rVV10 run on VMoSTe3 (space group P3m1), Br substituting for Te (site 2 of 3), 1 in 12 finished: substitution energy = -1.0 eV
DFT-PBE run on monoclinic indium aluminum antimonide (InAlSb2) (space group Cm), neutral antimony vacancy (site 2 of 6), 36-atom supercell (remark: doubtful) finished: net spin moment of the cell = 0.210 μB, largest spin moment on one atom = 0.012 μB
MACE-MPA-0 (machine-learned potential) run on In2AlPAs2 (space group Imm2) finished: elastic Debye temperature = 276.8 K
PET-OMat-S (machine-learned potential) run on monoclinic iron platinum silicide (FePtSi2) (space group P2_1), (001) face, thickness t = 14.0 Å finished: surface energy = 1.3 J/m²
PET-MAD-S 1.6 (machine-learned potential) run on InAl2P2As (space group P3m1) finished: shear modulus (Hill average) = 37.47 GPa, Young's modulus (Hill average) = 95.30 GPa, elastic constant C11 = 126.6 GPa, elastic constant C12 = 44.87 GPa, elastic constant C13 = 36.30 GPa, elastic constant C33 = 138.2 GPa
DFT-PBE run on trigonal CGe2Si (space group P3m1), gallium atom occupying a germanium lattice site (next to 1 C), 1 in every 18 substituted finished: substitution energy = 0.1 eV
DFT (LDA) run on trigonal AlIn2P2Sb (space group P-3m1), neutral aluminum vacancy, 24-atom supercell finished: density of states within about 0.4 eV of the Fermi level = 0.407 states/eV per atom
DFT-PBEsol run on fluorite-type Ga2Pt(110), thickness t = 6.3 Å finished: density of states within about 0.2 eV of the Fermi level = 0.637 states/eV per atom
DFT-PBEsol run on tetragonal Pt-Cd-Zn compound Pt2CdZn (space group P4/mmm) finished: density of states within about 0.4 eV of the Fermi level = 0.238 states/eV per atom
DFT (LDA) run on alpha-ThSi2-type LaSi2(100), thickness t = 8.7 Å (remark: doubtful: it includes the strain energy of another functional's geometry) finished: surface energy = 1.2 J/m²
DFT-PBE run on CoAg (space group R-3m) finished: energy of formation = 0.4 eV per atom
DFT-PBEsol run on orthorhombic cobalt tungsten phosphide (CoWP) (space group Pnma), (001) face, thickness t = 10.0 Å finished: theoretical band gap = 0.0 eV
DFT-PBE run on monoclinic CGe2Si3 (space group Pm) finished: mean distance from Ge to its 4 nearest neighbours = 2.346 Å, mean distance from C to its 4 nearest neighbours = 2.062 Å
WC run on rhombohedral lithium bismuth niobium oxide (Li2BiNbO6) (space group R3) finished: theoretical band gap = 1.4 eV
DFT-PBEsol run on monoclinic cadmium zinc selenide (Cd3ZnSe4) (space group Pc) finished: theoretical band gap = 0.6 eV
PET-MAD-S 1.6 (machine-learned potential) run on trigonal Be-Ga-Ti compound Be2GaTi3(10-10) (space group P-3m1), thickness t = 7.3 Å finished: surface energy = 2.2 J/m²